Calculated properties

Compound  Space group  Functional  Remark  Result
UNpIr6  P4/mmm  r²SCAN  -  U 6d partial density of states at the Fermi level per eV per U atom 0.15; U 5f partial density of states at the Fermi level per eV per U atom 0.74; Np 6d partial density of states at the Fermi level per eV per Np atom 0.13; Np 5f partial density of states at the Fermi level per eV per Np atom 0.74; Ir 5d partial density of states at the Fermi level per eV per Ir atom 0.40
Pd3S4  Fd-3m  r²SCAN  -  elastic constant C11 151 GPa; elastic constant C12 95.0 GPa; elastic constant C44 28.9 GPa
Sc4Al3Sn  Pmm2  r²SCAN  -  Sc 3d partial density of states at the Fermi level per eV per Sc atom 1.19; Al 3p partial density of states at the Fermi level per eV per Al atom 0.40; Sn 5s partial density of states at the Fermi level per eV per Sn atom 0.008; Sn 5p partial density of states at the Fermi level per eV per Sn atom 0.17
Cs2PbMnCl6  Fm-3m  r²SCAN+U+rVV10  -  total magnetic moment per atom 0.0 Bohr magnetons per atom
ZrNiGa  P-62m  r²SCAN  -  ρλ figure of merit along the worst transport axis 229 ×10⁻¹⁶ Ω m²
La4As3Se  I4/mmm  r²SCAN+rVV10  -  mean net atomic charge of La from Bader analysis 1.65 e; mean net atomic charge of As from Bader analysis -1.73 e; mean net atomic charge of Se from Bader analysis -1.41 e
YNi2Al5  I4/mmm  r²SCAN  -  E_f -0.5 eV atom⁻¹
TiGeSb  P4/nmm  r²SCAN  -  Ti 3d partial density of states at the Fermi level per eV per Ti atom 0.83; Ge 4s partial density of states at the Fermi level per eV per Ge atom 0.017; Ge 4p partial density of states at the Fermi level per eV per Ge atom 0.13; Sb 5s partial density of states at the Fermi level per eV per Sb atom 0.009; Sb 5p partial density of states at the Fermi level per eV per Sb atom 0.20
Na3LaPa2Te6  C2/m  r²SCAN+rVV10  -  total magnetic moment per atom 0.0 Bohr magnetons per atom
LaVOSe2  C2/m  r²SCAN  -  N(EF) 0.078 per eV per atom
Na5CrBr8  Cmmm  r²SCAN+U+rVV10  -  conduction-band effective mass 10.00 mₑ
C9H14Br5Cu2N  P-1  r²SCAN+rVV10  -  average Bader volume of N 7.5 Å³; average Bader volume of H 6.2 Å³; average Bader volume of Cu 12.4 Å³; average Bader volume of C 10.7 Å³; average Bader volume of Br 34.4 Å³
LaCu4Ge2  Cmmm  r²SCAN  metallic, and in good metals electrons carry most of the heat  B/G ratio 2.02; P-wave velocity VP 4.77 km s⁻¹; transverse wave speed cT 2.61 km s⁻¹; average sound velocity 2.91 km s⁻¹; ΘD 341 K; minimum lattice thermal conductivity 0.86 W/m-K
Ca2Pt2Si  Fdd2  r²SCAN  -  hyperbolic window width 0.00 eV; mean imaginary dielectric constant ε₂ due to interband transitions at wavelengths of 800 to 2500 nm 36
ScHfZn2  P4/mmm  r²SCAN  -  interband imaginary permittivity ε″ at 0.5 eV 8.3; interband imaginary permittivity ε″ at 0.75 eV 9.2; interband imaginary permittivity ε″ at 1 eV 18; interband imaginary permittivity ε″ at 1.25 eV 27; interband imaginary permittivity ε″ at 1.5 eV 24; interband imaginary permittivity ε″ at 2 eV 21
C6H6BBrO2  P-1  r²SCAN+rVV10  -  valence-band separation Ev1 − Ev2 0.04 eV